Computed values

r²SCAN predicts that V11Ru [Immm] has a nearest neighbours (V–V) of 2.54 Å and a nearest neighbours (V–Ru) of 2.57 Å.
r²SCAN predicts that Mg2RhPt3Si4 [P-4m2] has a nearest neighbours (Pt–Si) of 2.36 Å, a nearest neighbours (Rh–Si) of 2.41 Å and a nearest neighbours (Mg–Si) of 3.00 Å.
r²SCAN predicts that Sc6MgAl [P4/mmm] has a nearest neighbours (Sc–Al) of 3.13 Å, a nearest neighbours (Sc–Sc) of 3.13 Å and a nearest neighbours (Sc–Mg) of 3.18 Å.
r²SCAN predicts that TiFe2B2 [I4/mmm] has a nearest neighbours (B–B) of 1.71 Å, a nearest neighbours (Fe–B) of 2.16 Å and a nearest neighbours (Ti–B) of 2.47 Å.
r2SCAN+U gives Ra2CrPuO6 [Fm-3m] a nearest neighbours (Cr–O) of 2.04 Å, a nearest neighbours (Pu–O) of 2.15 Å and a nearest neighbours (Ra–O) of 2.97 Å.
r²SCAN gives CaLa3Rh4O12 [Pm] a nearest neighbours (Rh–O) of 2.00 Å, a nearest neighbours (Ca–O) of 2.31 Å and a nearest neighbours (La–O) of 2.36 Å.
r2SCAN+rVV10 predicts that C8H9F2N3O4 [P21] has a nearest neighbours (H–O) of 0.97 Å, a nearest neighbours (H–N) of 1.03 Å, a nearest neighbours (C–H) of 1.08 Å, a nearest neighbours (C–O) of 1.22 Å, a nearest neighbours (C–N) of 1.29 Å and a nearest neighbours (N–N) of 1.34 Å.
r²SCAN gives VRh4Zn3 [R-3m] a nearest neighbours (V–Rh) of 2.52 Å and a nearest neighbours (Rh–Zn) of 2.56 Å.
r²SCAN predicts that Ba4InIrO8 [Cmmm] has a nearest neighbours (Ir–O) of 1.95 Å, a nearest neighbours (In–O) of 2.11 Å and a nearest neighbours (Ba–O) of 2.58 Å.
r2SCAN+U gives ZnVP2O7 [P-1] a nearest neighbours (P–O) of 1.48 Å, a nearest neighbours (Zn–O) of 1.99 Å and a nearest neighbours (V–O) of 2.08 Å.
r²SCAN predicts that Ti4MoPd3 [P4/mmm] has a nearest neighbours (Ti–Mo) of 2.67 Å and a nearest neighbours (Ti–Pd) of 2.75 Å.
r2SCAN+rVV10 gives K2FeSe2 [Ibam] a nearest neighbours (Fe–Se) of 2.47 Å and a nearest neighbours (K–Se) of 3.28 Å.
r2SCAN+rVV10 gives C10H10Cl2CuN2 [P21/c] a nearest neighbours (H–C) of 1.08 Å, a nearest neighbours (N–C) of 1.34 Å, a nearest neighbours (N–Cu) of 1.99 Å and a nearest neighbours (Cu–Cl) of 2.31 Å.
r²SCAN gives La4RuAu3 [Pm] a nearest neighbours (La–Ru) of 2.40 Å, a nearest neighbours (La–Au) of 3.05 Å and a nearest neighbours (Au–Au) of 3.06 Å.
r²SCAN predicts that Sr2Pt3ZnGe4 [P-4m2] has a nearest neighbours (Pt–Ge) of 2.52 Å, a nearest neighbours (Zn–Ge) of 2.58 Å and a nearest neighbours (Sr–Ge) of 3.33 Å.
r2SCAN+U+rVV10 gives TlNiBr3 [Pnma] a nearest neighbours (Ni–Br) of 2.51 Å and a nearest neighbours (Tl–Br) of 3.28 Å.
r2SCAN+rVV10 gives RbTlHfBr6 [P-31c] a nearest neighbours (Hf–Br) of 2.61 Å, a nearest neighbours (Tl–Br) of 3.29 Å and a nearest neighbours (Rb–Br) of 3.37 Å.
r²SCAN gives Li4HP5O15 [P-1] a nearest neighbours (H–O) of 1.05 Å, a nearest neighbours (P–O) of 1.48 Å and a nearest neighbours (Li–O) of 1.89 Å.
r2SCAN+rVV10 gives C12H17PS3 [P21] a nearest neighbours (C–H) of 1.08 Å, a nearest neighbours (C–C) of 1.39 Å, a nearest neighbours (C–P) of 1.81 Å, a nearest neighbours (C–S) of 1.81 Å and a nearest neighbours (P–S) of 1.97 Å.
r²SCAN gives Nb2MoGe6 [C222] a nearest neighbours (Ge–Ge) of 2.64 Å, a nearest neighbours (Mo–Ge) of 2.64 Å and a nearest neighbours (Nb–Ge) of 2.67 Å.
r²SCAN predicts that Ni9Al3C [P4/mmm] has a nearest neighbours (Ni–C) of 1.84 Å, a nearest neighbours (Ni–Al) of 2.44 Å and a nearest neighbours (Ni–Ni) of 2.47 Å.
r2SCAN+U predicts that K4VF6 [R-3c] has a nearest neighbours (V–F) of 2.10 Å and a nearest neighbours (K–F) of 2.57 Å.
r²SCAN gives Dy3Co2Ge4 [C2/m] a nearest neighbours (Co–Ge) of 2.34 Å, a nearest neighbours (Dy–Co) of 2.88 Å and a nearest neighbours (Dy–Ge) of 2.96 Å.
r2SCAN+rVV10 predicts that K2U2SnTe6 [C2/m] has a nearest neighbours (U–Te) of 3.05 Å, a nearest neighbours (Sn–Te) of 3.17 Å and a nearest neighbours (K–Te) of 3.50 Å.